Simulation summary

Task: estimate the r²SCAN+D3(BJ) result for neutral arsenic on the magnesium site in tetragonal As3 Cs1 Mg2 Zn2 in P-4m2, #115 (32-atom supercell).
Answer: total spin magnetic moment of the cell 0.937 μ_B and maximum local spin moment 0.267 μ_B

Task: estimate the optB88-vdW result for a tantalum dopant on a mercury site in stannite-type Cu2HgSiTe4 (sublattice concentration 1/5) (remark: doubtful: a missing or small moment may come from starting with too little spin, or none).
Answer: total spin magnetic moment of the cell 0.499 μ_B and maximum local spin moment 0.407 μ_B

Task: estimate the LAK result for a neutral Al vacancy (next to 1 N) in Al5NP4 in I-4 (30-atom cell).
Answer: total spin magnetic moment of the cell 1 μ_B and maximum local spin moment 0.244 μ_B

Task: estimate the r2SCAN result for a neutral copper-site vacancy (site 1 of 2) in monoclinic rubidium copper trichloride (RbCuCl3) in C2/c, #15 (40-atom supercell).
Answer: total spin magnetic moment of the cell 5 μ_B and maximum local spin moment 0.578 μ_B

Task: estimate the r2SCAN result for an iridium dopant on a magnesium site in post-perovskite magnesium metagermanate in Cmcm, #63 (sublattice concentration 1/6).
Answer: total spin magnetic moment of the cell 1 μ_B and maximum local spin moment 0.740 μ_B

Q: What does r²SCAN+D3(BJ) give for a neutral zinc-site vacancy (site 1 of 3) in rhombohedral Cd2 S1 Se4 Zn3 in R3m, #160 (30-atom supercell) (remark: doubtful: the moment doesn't fit the electron count, so bands are partly filled on this k-mesh)?
A: The total spin magnetic moment of the cell is 0.836 μ_B and the maximum local spin moment is 0.131 μ_B.

Q: What does r2SCAN give for As substituting for Se (2-fold site) in Na2ZnGe2Se6 in Fmmm (1 in 24)?
A: The total spin magnetic moment of the cell is 1 μ_B and the maximum local spin moment is 0.428 μ_B.

Task: estimate the r²SCAN+rVV10 result for a neutral phosphorus-site vacancy (site 2 of 4) in monoclinic Al6 As1 P4 Sb1 in Pm, #6 (48-atom supercell).
Answer: total spin magnetic moment of the cell 1 μ_B and maximum local spin moment 0.107 μ_B

Q: What does SCAN+rVV10 give for a neutral P interstitial in In4Ga3P2As5 in R3m (42-atom cell)?
A: The total spin magnetic moment of the cell is 0.949 μ_B and the maximum local spin moment is 0.172 μ_B.

Task: estimate the LDA result for a neutral monovacancy (site 1 of 4) in orthorhombic phosphorus (P) in Amm2, #38 (24-atom supercell) (remark: doubtful).
Answer: total spin magnetic moment of the cell 0.021 μ_B and maximum local spin moment 0.002 μ_B

Task: estimate the PBEsol result for Mo substituting for Sn in pyrite-type SnO2 in Pa-3 (25% Mo).
Answer: total spin magnetic moment of the cell 1.984 μ_B and maximum local spin moment 1.145 μ_B

Q: What does PBEsol give for P substituting for S in Ag2Al2SSe3 in C2 (1 in 4)?
A: The total spin magnetic moment of the cell is 1 μ_B and the maximum local spin moment is 0.163 μ_B.

Q: What does DD-r²SCANH give for a neutral copper interstitial in trigonal Cu1 F6 Na1 Sr1 in P312, #149 (27-atom supercell)?
A: The total spin magnetic moment of the cell is 5 μ_B and the maximum local spin moment is 1.169 μ_B.

Q: What does r2SCAN give for a neutral tungsten-site vacancy in tetragonal Mo1 O12 W4 in I4/mmm, #139 (34-atom supercell) (remark: doubtful)?
A: The total spin magnetic moment of the cell is 4.04 μ_B.

Task: estimate the r2SCAN result for neutral iodine on the lead site (8-fold site) in orthorhombic F7 I1 Pb4 in Cmcm, #63 (24-atom supercell) (remark: doubtful: the cell's symmetry or starting geometry may have kept it from a lower structure).
Answer: total spin magnetic moment of the cell 3 μ_B and maximum local spin moment 1.554 μ_B

Q: What does LDA give for a strontium dopant on a bismuth site (site 3 of 3) in tsumoite (bismuth monotelluride) (sublattice concentration 1/18) (remark: doubtful: a missing or small moment may come from starting with too little spin, or none)?
A: The total spin magnetic moment of the cell is 0.000 μ_B and the maximum local spin moment is 0.000 μ_B.